Compound, Symmetry, Case, Method, Remark, Isotropic part of the nitrogen-14 hyperfine tensor [MHz], ¹⁴N anisotropic hyperfine constant b (A∥ = a + 2b) [MHz], ¹⁴N nuclear quadrupole coupling constant [MHz], net unpaired spin inside the atomic Voronoi polyhedron [electrons]
beta-Si3N4, P6_3/m, "Si-site C paired with the Si vacancy, charge 0, spin 1, about C1 symmetry, nucleus: N with 1 N at 1.37 Å and 2 Si at 1.84 to 1.85 Å, 3.12 Å from the atom with the most spin", DD-PBE0 on HSE06 geometries, the ground state is unsure, 18.6, 12.8, 3.66, 0.466